DFT results

Compound & Symmetry & System & Functional & Remark & Result \\
\hline
Hf4Bi5Sb3 & Fmm2 & - & r2SCAN+SOC & - & volume 25.9 Å3/atom \\
Hf$_{3}$NbV$_{8}$ & Cm, #8 & neutral $\mathrm{v_{Hf}}$ center (next to 3 Hf, 1 Nb and 12 V), 36-atom supercell & HSE06 & - & density of electronic states g(E) within roughly 0.4 eV on either side of the Fermi level 0.987 states/eV per atom \\
Co$_{2}$Ag$_{2}$Cu(001) surface & C2/m, #12 & 11.0 Å slab & r²SCAN & - & density of electronic states g(E) within roughly 0.2 eV on either side of the Fermi level 0.526 states/eV per atom; near-E$_{F}$ spin polarization -51.18 %; largest local spin magnetic moment μ$_{spin}$ 2.011 μ_B \\
ordered W$_{0.0625}$Mo$_{0.9375}$ & Cmmm, #65 & neutral $\mathrm{H_{i}}$ center, in the tungsten-rich limit, using a cell of 32 atoms & PBEsol & - & formation energy 0.51 eV \\
Ta$_{3}$Nb$_{2}$Ge & Cmmm, #65 & - & rev-vdW-DF2 & doubtful: it includes the strain energy of another functional's geometry & E$_{form}$ -0.11 eV atom⁻¹ \\
VWRu6 & P-6m2 & neutral V-on-Ru antisite (site 1 of 2), 24-atom cell & HSE06 & - & density of electronic states g(E) within roughly 0.4 eV on either side of the Fermi level 0.732 states/eV per atom \\
HfZr$_{2}$S$_{2}$Te$_{3}$Se & Cm, #8 & - & rVV10 & - & volume 28.2 Å3/atom \\
Pt2Pd7 & P-62m & (10-10) surface, 6.6 Å film & EAM (force field) & - & surface energy γ 1.89 J/m2 \\
W2Ga2Al7 & - & (010) film, about 12 Å thick (on the ordered crystal's own axes), with In for the outermost Ga & HSE06 & - & theoretical band gap 0.00 eV \\
Ti$_{2}$NiB$_{2}$ & P4/mbm, #127 & $\mathrm{Co_{Ni}}$ center, 1 of 8 replaced & HISS & - & density of electronic states g(E) within roughly 0.4 eV on either side of the Fermi level 0.281 states/eV per atom \\
MgAu5Bi & P4/mmm & neutral Au vacancy (10-fold site), 28-atom cell & optB88-vdW & - & density of electronic states g(E) within roughly 0.4 eV on either side of the Fermi level 0.382 states/eV per atom \\
Nb$_{8}$Pd & I4/mmm, #139 & neutral $\mathrm{N_{i}}$ center, 27-atom supercell & r2SCAN+rVV10 & - & density of electronic states g(E) within roughly 0.4 eV on either side of the Fermi level 0.808 states/eV per atom \\